We ran HSE06 hybrid DFT on the point defect As(N) in Hf2InN [R-3m, #166] (1 in every 7 substituted) and found that its substitution energy is 3.3 eV.
We ran HSE06 hybrid DFT on the point defect Pt(Ti) in 1T-TiS2 (1 in every 9 substituted) (remark: doubtful: it includes the strain energy of another functional's geometry) and found that its substitution energy is 3.6 eV.
When the point defect Na(Ti) in D019 Ti3In [P6_3/mmc, #194] (1 in every 18 substituted) is calculated with r2SCAN+SOC, the substitution energy is 2.0 eV.
When the point defect Si(Ge) in V6GeSb [Pm-3, #200] (1 in every 4 substituted) is calculated with r2SCAN meta-GGA, the substitution energy is -0.5 eV.
When the point defect Te(Zn) in chalcopyrite ZnSnAs2 (1 in every 8 substituted) is calculated with MACE-MPA-0 (machine-learned potential), the substitution energy is 2.4 eV.
We ran HSE06+D3(BJ) on the point defect Te(Br) in PtBr2I2 [C2/m, #12] (1 in every 10 substituted) and found that its substitution energy is 1.5 eV.
When Zn substituting for Mn in Mn3Al10 [P63/mmc] (1 in 6) is calculated with PET-OMat-S (machine-learned potential), the substitution energy is 1.3 eV.
We ran optB88-vdW on Sb substituting for Ge (6-fold site) in Ca3Mg4Ge4 [C2/m] (1 in 12) (remark: doubtful: it includes the strain energy of another functional's geometry) and found that its substitution energy is 0.0 eV.